We ran r2SCAN on a Zn atom (bonded to 4 O; 3.64 Å from the defect) at an O vacancy holding one H (charge +1; as H on metal; the missing O was bonded to 2 Ga and 1 Zn; nearest metals Ga at 1.8 Å, Zn at 2.2 Å, Ga at 2.9 Å, Zn at 3.1 Å and Zn at 3.2 Å) in amorphous In-Ga-Zn oxide (In:Ga:Zn = 1:1:2) (remark: not checked against measurements; a learned potential made the glass; includes a lasting rearrangement of the glass; without the cell's charged background, about 0.2 eV higher per unit of positive charge; with the core hole its sign may differ) and found that its initial-state Zn 1s core-level binding energy shift relative to the Zn average in the defect-free film is 0.10 eV and its change in the atom's initial-state Zn 1s binding energy on introducing the defect is 0.30 eV. We ran r2SCAN on a Zn atom (bonded to 4 O; 3.86 Å from the defect) at interstitial H (charge +1; as a hydroxyl; nearest metals Zn at 2.4 Å, Zn at 2.5 Å, Zn at 2.7 Å, In at 2.8 Å and Zn at 3.0 Å) in amorphous In-Zn oxide (In:Zn = 1:3) (remark: not checked against measurements; a learned potential made the glass; without the cell's charged background, about 0.2 eV higher per unit of positive charge; with the core hole its sign may differ) and found that its initial-state Zn 1s core-level binding energy shift relative to the Zn average in the defect-free film is 0.20 eV and its change in the atom's initial-state Zn 1s binding energy on introducing the defect is 0.00 eV. We ran r2SCAN on a Zn atom (bonded to 4 O; 3.66 Å from the defect) at an O vacancy (charge 0; the missing O was bonded to 1 Ga and 3 Zn; nearest metals Ga at 1.5 Å, Zn at 1.6 Å, Zn at 2.7 Å, Zn at 2.8 Å and Zn at 3.1 Å) in amorphous gallium-zinc oxide (1:5 Ga:Zn) (remark: not checked against measurements; a learned potential made the glass; with the core hole its sign may differ) and found that its initial-state Zn 1s core-level binding energy shift relative to the Zn average in the defect-free film is -0.23 eV and its change in the atom's initial-state Zn 1s binding energy on introducing the defect is -0.11 eV. We ran r2SCAN on a Zn atom (bonded to 4 O; 3.24 Å from the defect) at interstitial H (charge -1; as a hydroxyl; nearest metals Zn at 2.4 Å, Zn at 2.4 Å, Zn at 2.5 Å, Zn at 2.6 Å and Ga at 2.7 Å) in amorphous gallium-zinc oxide (1:1 Ga:Zn) (remark: not checked against measurements; a learned potential made the glass; metals trap two of the electrons; includes a lasting rearrangement of the glass; without the cell's charged background, about 0.2 eV higher per unit of positive charge; with the core hole its sign may differ) and found that its initial-state Zn 1s core-level binding energy shift relative to the Zn average in the defect-free film is 0.33 eV and its change in the atom's initial-state Zn 1s binding energy on introducing the defect is 0.20 eV. We ran r2SCAN on a Zn atom (bonded to 4 O; 3.85 Å from the defect) at an O vacancy holding two H (charge +2; as one H on metal and a hydroxyl; the missing O was bonded to 2 Ga and 1 Zn; nearest metals Ga at 1.8 Å, Ga at 1.9 Å, Zn at 2.6 Å, Zn at 3.2 Å and Ga at 3.4 Å) in amorphous mixed oxide of indium, gallium and zinc in the atomic proportions 1:3:6 (remark: not checked against measurements; a learned potential made the glass; without the cell's charged background, about 0.2 eV higher per unit of positive charge; with the core hole its sign may differ) and found that its initial-state Zn 1s core-level binding energy shift relative to the Zn average in the defect-free film is 0.09 eV and its change in the atom's initial-state Zn 1s binding energy on introducing the defect is 0.02 eV. We ran r2SCAN on a Zn atom (neighbours O at 1.86, 1.99, 2.13 and 2.20 Å; nearest metal Ga at 2.91 Å; 2.14 Å from the defect) at an O vacancy (charge +2; the missing O was bonded to 2 Ga and 1 Zn; nearest metals Zn at 2.1 Å, Ga at 2.4 Å, Zn at 2.9 Å, Ga at 2.9 Å and In at 3.1 Å) in amorphous InGaZnO4 (remark: not checked against measurements; a learned potential made the glass; without the cell's charged background, about 0.2 eV higher per unit of positive charge; with the core hole its sign may differ) and found that its initial-state Zn 1s core-level binding energy shift relative to the Zn average in the defect-free film is 0.45 eV and its change in the atom's initial-state Zn 1s binding energy on introducing the defect is 0.90 eV. We ran r2SCAN on a Zn atom (bonded to 4 O; 3.39 Å from the defect) at an O vacancy (charge +2; the missing O was bonded to 4 In; nearest metals In at 2.6 Å, In at 2.7 Å, In at 2.7 Å, In at 2.8 Å and Zn at 3.4 Å) in amorphous In-Zn oxide (In:Zn = 1:1) (remark: not checked against measurements; a learned potential made the glass; includes a lasting rearrangement of the glass; without the cell's charged background, about 0.2 eV higher per unit of positive charge; with the core hole its sign may differ) and found that its initial-state Zn 1s core-level binding energy shift relative to the Zn average in the defect-free film is -0.25 eV and its change in the atom's initial-state Zn 1s binding energy on introducing the defect is 0.09 eV. When a Zn atom (bonded to 3 O; 3.27 Å from the defect) at interstitial H (charge +1; as a hydroxyl; nearest metals Ga at 2.4 Å, Zn at 2.6 Å, Zn at 2.7 Å, In at 2.7 Å and Ga at 3.0 Å) in amorphous mixed oxide of indium, gallium and zinc in the atomic proportions 2:1:3 is calculated with r2SCAN (remark: not checked against measurements; a learned potential made the glass; without the cell's charged background, about 0.2 eV higher per unit of positive charge; with the core hole its sign may differ), the initial-state Zn 1s core-level binding energy shift relative to the Zn average in the defect-free film is 1.08 eV and the change in the atom's initial-state Zn 1s binding energy on introducing the defect is 0.08 eV. We ran r2SCAN on a Zn atom (bonded to 4 O; 3.88 Å from the defect) at an O vacancy with one H 2.2 Å away (charge -1; as H on metal; the missing O was bonded to 3 In and 1 Ga; the metals nearest to the vacant site are Ga at 1.6 Å, In at 2.2 Å, In at 2.5 Å, In at 2.5 Å and Ga at 3.4 Å) in amorphous mixed oxide of indium, gallium and zinc in the atomic proportions 2:1:2 (remark: not checked against measurements; a learned potential made the glass; it may ionize in a larger cell; metals trap two of the electrons, and in HSE06 such forms are almost never as stable as charge +1; without the cell's charged background, about 0.2 eV higher per unit of positive charge; with the core hole its sign may differ) and found that its initial-state Zn 1s core-level binding energy shift relative to the Zn average in the defect-free film is 0.53 eV and its change in the atom's initial-state Zn 1s binding energy on introducing the defect is 0.19 eV. When a Zn atom (bonded to 4 O; 3.77 Å from the defect) at an O vacancy (charge 0; the missing O was bonded to 3 Ga; nearest metals Ga at 1.4 Å, Ga at 1.7 Å, Ga at 2.4 Å, Zn at 3.4 Å and Zn at 3.7 Å) in amorphous gallium-zinc oxide (1:2 Ga:Zn) is calculated with r2SCAN (remark: not checked against measurements; a learned potential made the glass; includes a lasting rearrangement of the glass; with the core hole its sign may differ), the initial-state Zn 1s core-level binding energy shift relative to the Zn average in the defect-free film is -0.31 eV and the change in the atom's initial-state Zn 1s binding energy on introducing the defect is -0.04 eV. When a Zn atom (bonded to 4 O; 3.19 Å from the defect) at an O vacancy (charge +2; the missing O was bonded to 2 In, 1 Ga and 1 Zn; nearest metals In at 2.0 Å, Ga at 2.1 Å, In at 2.6 Å, Zn at 2.8 Å and Zn at 3.2 Å) in amorphous mixed oxide of indium, gallium and zinc in the atomic proportions 3:1:2 is calculated with r2SCAN (remark: not checked against measurements; a learned potential made the glass; includes a lasting rearrangement of the glass; without the cell's charged background, about 0.2 eV higher per unit of positive charge; with the core hole its sign may differ), the initial-state Zn 1s core-level binding energy shift relative to the Zn average in the defect-free film is -0.14 eV and the change in the atom's initial-state Zn 1s binding energy on introducing the defect is 0.06 eV. When a Zn atom (bonded to 4 O; 3.02 Å from the defect) at interstitial H (charge -1; as a hydroxyl; nearest metals Zn at 2.4 Å, Zn at 2.6 Å, Zn at 2.7 Å, Zn at 2.9 Å and Zn at 3.0 Å) in amorphous In-Zn oxide (In:Zn = 1:5) is calculated with r2SCAN (remark: not checked against measurements; a learned potential made the glass; it may ionize in a larger cell; metals trap two of the electrons, and in HSE06 such forms are almost never as stable as charge +1; without the cell's charged background, about 0.2 eV higher per unit of positive charge; with the core hole its sign may differ), the initial-state Zn 1s core-level binding energy shift relative to the Zn average in the defect-free film is -0.07 eV and the change in the atom's initial-state Zn 1s binding energy on introducing the defect is 0.04 eV.